First-principles data

- Mg interstitial in a-Si$_{4}$O$_{5}$N$_{2}$, charge +2, Fermi level at mid-gap, mean over cells' lowest sites: PBEsol on r²SCAN geometries (remark: not checked against measurements; a learned potential made the glass) formation energy in the Mg-rich limit (bulk Mg reference) 0.36 eV, solution energy relative to an isolated Mg atom -1.36 eV
- the reaction CHCHCHCHCH* + O* → CHCHCCHCH* + OH* on Ir(100): RPBE//rev-vdW-DF2 (remark: not checked against measurements) ΔE of reaction with adsorbates at infinite separation -0.84 eV
- clean InAs(001) with the β2(2×4) reconstruction, reaction Si2H6(g) → SiH3* + SiH3* (dissociative adsorption; SiH3 goes to the In atom and SiH3 to the As atom) at a threefold atom at the trench's edge and the dimer atom that it bears (bare In and bare As), 2.96 nm² cell: transition-state theory on rev-vdW-DF2//r²SCAN+rVV10 (remark: r2SCAN+rVV10 missed its lab check on barriers) log10 of the rate in s⁻¹ per unoccupied site for gas-phase reactant at 1 Torr crossing the barrier at 400 °C -6.1, log10 of the rate in s⁻¹ per unoccupied site for gas-phase reactant at 1 Torr crossing the barrier at 550 °C -4.6, log10 of the rate in s⁻¹ per unoccupied site for gas-phase reactant at 1 Torr crossing the barrier at 700 °C -3.6, log₁₀ of the first-order rate constant for reaction from the adsorbed state, in s⁻¹, at 400 °C 1.4, log₁₀ of the first-order rate constant for reaction from the adsorbed state, in s⁻¹, at 550 °C 3.3, log₁₀ of the first-order rate constant for reaction from the adsorbed state, in s⁻¹, at 700 °C 4.7
- one Ni adatom on pseudomorphic 2 ML Ni/Ru(0001): PBEsol (remark: it's partly embedded in the top layer; the added element's arrangement is assumed) d$_{min}$(adatom–Ni) at the lowest-energy adsorption site 2.22 Å, adsorption height at the most stable site, measured from the clean surface's topmost atom 0.64 Å, q$_{Bader}$ at the most stable adsorption site -0.03 e, abs(m$_{s}$) of the adatom from Hirshfeld partitioning, lowest-energy adsorption site 0.78 μB
- zircon-type ZrSiO$_{4}$, defect pair of Al on the Si site and a vacancy on the O sublattice, charge +2, spin 1/2, about C1 symmetry, nucleus: O with 1 Si at 1.62 Å and 2 Zr at 2.18 to 2.28 Å, 2.45 Å from the atom with the most spin: r²SCAN on HSE06 geometries (remark: the sign means little, as η is near 1) oxygen-17 quadrupole coupling constant (QCC) -2.52 MHz
- β-Si$_{3}$N$_{4}$(0001) with surface densities of 6.0 nm⁻² for NH$_{2}$ and 6.0 nm⁻² for NH, band of the antisymmetric N-H stretch of NH2 bonded to Si (one mode per cell) at the reacting site after the step Ru(dmbd)(CO)3 → Ru(dmbd)(CO)2* + CO (dmbd = 2,3-dimethylbutadiene), 1.5 nm² cell: PBEsol (remark: the product may have lower forms) average bond length for the stretching mode 1.024 Å
- α-cristobalite SiO2(101) with 4.9 single silanols per nm², band of the O-H stretch of weakly hydrogen-bonded OH bonded to Si (the higher in wavenumber of 2 such; one mode per cell) at the reacting site after the step O-H* + RuCpEt(CO)2 → O-Ru(C5H5)(CO)2* + C2H6, 1.6 nm² cell: PBEsol (remark: such values missed their lab check in r2SCAN+rVV10; the product may have lower forms) band position (harmonic approximation) 3686 cm⁻¹
- amorphous 10:1:1 indium-gallium-zinc oxide, O atom (bonded to 3 In and 1 Ga; 2.98 Å from the defect) at an O vacancy (charge +2; the missing O was bonded to 4 In; nearest metals In at 2.2 Å, In at 2.4 Å, In at 2.7 Å, In at 2.8 Å and In at 3.5 Å): r2SCAN (remark: not checked against measurements; a learned potential made the glass; without the cell's charged background, about 0.2 eV higher per unit of positive charge; with the core hole its sign may differ) initial-state ΔBE(O 1s) vs. the O mean in the defect-free film 0.40 eV, change in the atom's initial-state O 1s binding energy on introducing the defect 0.12 eV
- zinc-blende InP (F-43m), Sn on In's site next to a vacancy of P, charge +1, spin 1/2, about Cs symmetry, nucleus: P with 3 In at 2.56 to 2.57 Å and 1 Sn at 2.61 Å, 4.91 Å from the atom with the most spin, mean of 2 alike: r²SCAN on HSE06 geometries (remark: this charge is never the stable one; the isotropic part lacks core polarization) isotropic ³¹P hyperfine coupling constant 130 MHz, b(³¹P) (A∥ = a + 2b) 15.5 MHz
- AlAs (110) surface, otherwise clean, reaction AsH3(g) + CH3* → AsH2* + CH4(g) (exchange with a surface group; the molecule's H atom bonds to the surface group's C atom, and the rest of the molecule stays on the surface) at a surface Al atom, a neighbouring As bears H, 1.36 nm² cell: transition-state theory on rev-vdW-DF2//r²SCAN+rVV10 (remark: not checked against measurements) log10 of the rate in s⁻¹ per unoccupied site for gas-phase reactant at 1 Torr crossing the barrier at 400 °C 0.1, log10 of the rate in s⁻¹ per unoccupied site for gas-phase reactant at 1 Torr crossing the barrier at 550 °C 0.4, log10 of the rate in s⁻¹ per unoccupied site for gas-phase reactant at 1 Torr crossing the barrier at 700 °C 0.6, log₁₀ of the first-order rate constant for reaction from the adsorbed state, in s⁻¹, at 400 °C 5.3, log₁₀ of the first-order rate constant for reaction from the adsorbed state, in s⁻¹, at 550 °C 6.5, log₁₀ of the first-order rate constant for reaction from the adsorbed state, in s⁻¹, at 700 °C 7.2
- amorphous In-Ga-Zn oxide (In:Ga:Zn = 1:3:2), O atom (neighbours Ga at 1.82 Å (which has 4 O), Zn at 1.94 Å (5 O), Ga at 1.97 Å (5 O)), defect-free, quenched sample 5, 1 eV broadening, energy scale calibrated to ZnO's measured peak: r²SCAN with a full core hole (remark: such values missed their lab check; a learned potential made the glass) O K-edge XANES onset energy at σ = 0.25 Mb 532.41 eV, center of mass of the O K-edge XAS spectrum between 528 and 548 eV 538.80 eV, photon energy of the 1st of 3 absorption maxima at the oxygen K edge 535.0 eV, energy of the 2nd of 3 peaks in the O K-edge XANES 539.5 eV, hν at O K-edge XAS peak 3 of 3 544.8 eV
- perovskite CaTiO3 with 1 In for Ti and 1 Ta for Ti in 8 formula units, lowest arrangement found, stress-free, space group P1, pseudocubic axes a ≤ b ≤ c: r²SCAN+rVV10 (remark: not checked against measurements) a 3.837 Å, lattice parameter b 3.853 Å, lattice constant c 3.865 Å, V per formula unit 57.13 Å3, mean angle subtended at a shared anion by adjacent octahedral cations 151.7 deg, largest cell-angle deviation Δθ$_{max}$ from 90° 1.3 deg
- gas-phase ion-pair formation e⁻ + As(SMe)3 → As(SMe)2⁺ + SMe⁻ + e⁻: B2GP-PLYP-D3(BJ)//ωB97X-D3(BJ) (remark: not checked against measurements) 0 K thermochemical limit for the reaction 7.46 eV
- otherwise hydrogen-saturated 2×1 silicon (001) surface, band of the Si-H stretch of SiH bonded to Ge and two Si (one mode per cell) at the reacting site after the step Ge2H6(g) → Ge2H5* + H* (at the two atoms of one dimer (bare Si and bare Ge)), 2.4 nm² cell: PBEsol (remark: the product may have lower forms) band position (harmonic approximation) 2093 cm⁻¹
- cubic Ni$_{3}$Al (trinickel aluminide) (Pm$\bar{3}$m), random substitution of nickel by aluminum, 2.9 per 100 lattice sites, or 4% of the Ni sites, begun with parallel moments, atoms at rest, averaged over directions: r²SCAN + Kubo-Greenwood on PBEsol geometries (remark: the extrapolation to zero broadening is over 20% unsure; spin-orbit coupling, which is left out, would probably raise it; any ferromagnetism of this host is weak, and may not be real; this functional tends to overestimate metals' moments) spin-resolved residual resistivity for spin aligned with the starting magnetization 26 μΩ·cm, residual electrical resistivity of the down-spin subband alone (initial moments taken as spin up) 74 μΩ·cm
- P at the Σ13 (431)[-111] symmetric tilt grain boundary in fcc Cu, 1.02 solute atoms per nm²: RPBE (remark: the same calculation in r2SCAN missed its lab check) energy change on moving the solute from its most stable bulk Cu site to the most stable segregation site (negative if bound) -0.77 eV
- zinc blende boron nitride, interstitial Au, in the lowest form on its migration path: r2SCAN (remark: not checked against measurements) ΔV$_{rel}$ (q = -1, E$_{F}$ = E$_{V}$) 27.3 Å3, ΔV$_{rel}$ (q = -1, E$_{F}$ = E$_{C}$) 26.7 Å3
- hydroxylated α-Al$_{2}$O$_{3}$(0001) (15.3 bridging OH/nm²), C atom (in C2H5Al; bonded to 2 H and Al) of the adsorbed product of the step O-AlMe2* + O → O-AlMe(CH2)* + OH (earlier: AlMe3 monomer binds at O-H and loses Me as CH4), coverage 0.73 per nm²: r²SCAN on r²SCAN+rVV10 geometries (remark: the product may have lower forms; less sure, as electrons probably drifted into a level that the hole pulls down) Bader charge on core-ionised C, counting the hole's positive charge -1.19 e, local spin moment of C in the presence of the core hole 0.40 μB, Bader electrons gained by the adsorbate upon core-hole creation (overestimates the charge transfer) 0.28
- clean m-ZrO$_{2}$($\bar{1}$11), P atom (in Cl2P; bonded to 2 Cl, and to O of the surface) of reacted PCl3 (split into Cl2P (on O and Zr) and Cl (on Zr)), coverage 0.75 per nm²: r²SCAN ΔSCF on r²SCAN+rVV10 geometries (remark: not checked against measurements; other products may be lower) XPS chemical shift of P 2p3/2 vs. P bonded to 3 Cl in PCl$_{3}$(g) -1.50 eV, ΔBE_initial(P 2p3/2) vs. P bonded to 3 Cl in PCl$_{3}$(g) -0.11 eV, P 2p3/2 core-level shift minus its initial-state part, relative to P bonded to 3 Cl in gas-phase PCl$_{3}$ -1.39 eV
- an O vacancy near the interface of HfO2 on Ge(001), 3.4 Å into the amorphous HfO2 from interface 1, the upper (001) face of Ge against HfO2, at a site bonded to 3 Hf, Fermi level at the VBM of Ge, against O2 molecules: r2SCAN (remark: one site in one model; includes a wider rearrangement of the stack; the defect moves or rebonds away from this site; not checked against measurements) formation energy (q = 0) 2.99 eV
- 1T-hafnium(IV) sulfide, B on the S site: DD-RSH-CAM shortest B–S bond length, q = +5 1.82 Å, B off-site displacement, q = +5 2.90 Å, shortest B–S bond length, q = +3 1.93 Å, B off-site displacement, q = +3 2.30 Å, shortest B–S bond length, q = +1 1.92 Å, B off-site displacement, q = +1 1.97 Å
- hexagonal TiB$_{2}$ (titanium diboride) (P6/mmm), Cd on the B site: r2SCAN (remark: not checked against measurements; may not be converged with the cell's size) solution energy of Cd relative to bulk Cd and bulk B 8.38 eV
- reaction Al(C2H5)(EtCp)* → Al(C2H5)* + (EtCp)* on Al-terminated Ni2Al3(10-11): rev-vdW-DF2 (remark: this method puts whole depositions too far uphill; an adsorbate's ring lies on the surface, and has nearly left its metal) ΔE of reaction with adsorbates at infinite separation -0.66 eV
- (110) twin boundary in MnP-type NiSi with interstitial O, one solute atom per 0.68 nm²: r2SCAN (remark: not checked against measurements; may depend strongly on the coverage; the fracture surfaces are metastable) Δ(2γ_int) per solute atom in the Rice-Wang model, solute at its most stable site on either fracture surface (negative = embrittling) -3.35 eV, ΔW$_{sep}$ (solute at its lowest-energy fracture-surface site) -0.79 J/m^2, free-surface segregation energy from its most stable form, which pushes one Ni off its site into an interstice, in bulk NiSi (negative if bound) (solute at its most stable site on either fracture surface) -4.11 eV